When an N vacancy near the interface of SiO2 on the polar faces of GaN (1.3 Å into the GaN from interface 1, the Ga face, (0001), of GaN against SiO2) is calculated with DFT-r2SCAN (remark: one site in one model; the defect moves or rebonds away from this site; includes a wider rearrangement of the stack; its rebonding leaves an atom further out short of a bond; the same calculation in HSE06 missed its lab check), the defect transition level (+3/+1) above E_V of GaN is 1.22 eV.

When an N vacancy near the interface of Si3N4 on the polar faces of GaN (1.5 Å into the amorphous Si3N4 from interface 1, the Ga face, (0001), of GaN against Si3N4, at a site bonded to 1 Ga + 2 Si) is calculated with HISS (remark: one site in one model; a metastable level in HSE06; the defect moves or rebonds away from this site; the same calculation in HSE06 missed its lab check), the defect transition level (+1/0) above E_V of GaN is 3.07 eV and the defect transition level (0/-1) above E_V of GaN is 2.37 eV.

We ran HISS on a Ga vacancy near the interface of Al2O3 on GaN(0001) (in GaN, 6.1 Å from interface 1 (GaN (0001), Ga face, against Al2O3), 4 N neighbours) (remark: one site in one model; not converged with the cell's size; the same calculation in HSE06 missed its lab check) and found that its defect transition level (-2/-3) above E_V of GaN is 2.41 eV.

We ran DFT-r2SCAN on interstitial hydrogen close to the interface between pseudomorphic Al0.25Ga0.75N and GaN(0001) (5.2 Å into the Al0.25Ga0.75N from interface 2, the N face, (000-1), of GaN against Al0.25Ga0.75N, bonded to 1 Ga + 1 N at charge +1, bonded to 3 Ga at charge -1) (remark: one site in one model; one charge is only metastable; the same calculation in HSE06 missed its lab check) and found that its defect transition level (+1/0) above E_V of GaN is 2.93 eV.